DFT results

1. TiNiSi2 (space group P4/mmm, tetragonal): MACE-MPA-0 (machine-learned potential) stiffness matrix element C44 69.78 GPa
2. YLuS3 (space group R32, rhombohedral): MACE-MPA-0 (machine-learned potential) stiffness matrix element C44 33.28 GPa, maximum zone-centre phonon frequency ω_max of the modelled cell 317.7 1/cm, polycrystalline Poisson's ratio ν (Hill average) 0.328, polycrystalline P-wave velocity 4.664 km s⁻¹, S-wave velocity of the polycrystalline material 2.360 km s⁻¹, θ_D from the mean sound velocity 270.7 K